Simulation summary

Hg₂STe in P4̄m2, No. 115, P at the Te position (P(Te)), 1 in 8
functional: vdW-DF3-opt2
remark: doubtful: it includes the strain energy of another functional's geometry
substitutional energy: 0.78 eV

LaFeIrSi₂ in I4̄m2, No. 119, Ca at the La position (Ca(La)), 1 in 5
functional: TM
remark: doubtful: it includes the strain energy of another functional's geometry
substitutional energy: 0.92 eV

Cs₃Bi₂Cl₉ (cesium nonachlorodibismuthate) in P321, No. 150, Pb at the Bi position (Pb(Bi)), 1 in 4
functional: PET-OMat-S (machine-learned potential)
substitutional energy: 0.57 eV

TiPd₂ in I4/mmm, No. 139, Li at the Pd position (Li(Pd)), 1 in 18
functional: r²SCAN-L
remark: doubtful: it includes the strain energy of another functional's geometry
substitutional energy: 0.36 eV

chalcopyrite silver thiogallate in I4̄2d, No. 122, Nb at the Ag position (Nb(Ag)), 1 in 8
functional: MACE-MPA-0 (machine-learned potential)
substitutional energy: 1.29 eV

fcc copper, substitutional Cr dopant (Cr(Cu)), 1 in 27
functional: r²SCAN
substitutional energy: 0.68 eV

NbSnS₃Se in P3m1, No. 156, As at the S position (As(S)) (site 6 of 6), 1 in 18
functional: rVV10
substitutional energy: 1.51 eV

U3H2O10 in P-1, N substituting for O (site 5 of 5), 1 in 20
functional: PBEsol
substitutional energy: 5.30 eV

Ge₅Si₂C in Pm, No. 6, P at the Ge position (P(Ge)) (site 3 of 5), 1 in 20
functional: PET-MAD-S 1.6 (machine-learned potential)
substitutional energy: 1.01 eV

Mo₄GaSe₈ in I4̄m2, No. 119, S at the Se position (S(Se)) (3-fold site), 1 in 16
functional: AM05
remark: doubtful: it includes the strain energy of another functional's geometry
substitutional energy: -0.71 eV

TiMo₃S₄Se₄ in P3m1, No. 156, Br at the S position (Br(S)) (site 1 of 4), 1 in 16
functional: rVV10
substitutional energy: 1.19 eV

ScMn₆Ge₆ in P6/mmm, No. 191, Sb at the Ge position (Sb(Ge)) (site 3 of 3), 1 in 18
functional: PBEsol
substitutional energy: 0.22 eV

HfTi₅C₂N₄ in Pmm2, No. 25, Mn at the Ti position (Mn(Ti)) (site 5 of 5), 1 in 20
functional: r²SCAN
remark: doubtful
substitutional energy: 2.61 eV

CoNiAs in F4̄3m, No. 216, Mn at the Co position (Mn(Co)), 1 in 8
functional: HSE06
substitutional energy: 1.16 eV

L12 TiPt3 in Pm-3m, Ag substituting for Ti, 1 in 8
functional: r²SCAN
remark: doubtful
substitutional energy: 2.40 eV

Cs₂CuAuCl₆ in I4/mmm, No. 139, O at the Cl position (O(Cl)) (next to 1 Au), 1 in 18
functional: SevenNet-l3i5 (machine-learned potential)
substitutional energy: 1.01 eV

In5Al3N8 in Pm, C substituting for N (site 1 of 6), 1 in 16
functional: r²SCAN+D3(BJ)
substitutional energy: 3.69 eV

Sn₄Ge₃Si₉ in Pm, No. 6, In at the Sn position (In(Sn)) (next to 2 Si and 2 Sn), 1 in 8
functional: vdW-DF2
remark: doubtful: it includes the strain energy of another functional's geometry
substitutional energy: 0.28 eV

In₂GaAlAs₄ in R3m, No. 160, Sn at the Al position (Sn(Al)), 1 in 4
functional: SevenNet-l3i5 (machine-learned potential)
substitutional energy: 0.88 eV

Ca₄AlSn₃ in C2/c, No. 15, Zr at the Ca position (Zr(Ca)), 1 in 16
functional: PBEsol
substitutional energy: 1.25 eV

antiperovskite Ca₃SnO in Pm3̄m, No. 221, Ge at the Sn position (Ge(Sn)), 1 in 8
functional: SG4
substitutional energy: 0.44 eV

Ti₂GaN MAX phase, Bi at the Ti position (Bi(Ti)), 1 in 16
functional: LDA
remark: doubtful: it includes the strain energy of another functional's geometry
substitutional energy: 5.61 eV

Ir₃Pt in P4/mmm, No. 123, Ni at the Pt position (Ni(Pt)), 1 in 8
functional: BEEF-vdW
substitutional energy: -0.03 eV

Pb₇S₂Se₅ in C2/m, No. 12, P at the S position (P(S)), 1 in 6
functional: PBEsol
substitutional energy: 1.70 eV